Simulation summary

Crystal	Case	Theory	Remark	Mean tilt of the tails from the surface normal [degrees]
pristine MgO(100)	ordered monolayer of C6H6O (R-OH → RO* + H*, R = phenyl, H* on a surface anion), 4.55 molecules/nm², 2 per cell	rev-vdW-DF2	this kind of calculation missed its lab check; such tilts were far too large; protons moved, so the layer isn't quite the equation's product	28
bare Rh(111)	ordered monolayer of the carboxylic acid C13H10O2 (R-COOH → RCOO* + ½ H2, R = biphenyl-4-yl), 4.6 molecules per nm², 2 per cell	rev-vdW-DF2	this kind of calculation missed its lab check; such tilts were far too large	1
bare wurtzite ZnO(10-10)	ordered monolayer of the phosphonic acid C11H25O3P (R-PO(OH)2 → RPO3H* + H*, R = undecyl, H* on a surface anion), 2.39 molecules per nm², 2 per cell	rev-vdW-DF2	this kind of calculation missed its lab check; such tilts were far too large; protons moved, so the layer isn't quite the equation's product	63
unmodified iridium (111)	ordered monolayer of the carboxylic acid C5H10O2 (R-COOH → RCOO* + ½ H2, R = butyl), 4.49 molecules/nm², 2 per cell	rev-vdW-DF2	this kind of calculation missed its lab check; such tilts were far too large	41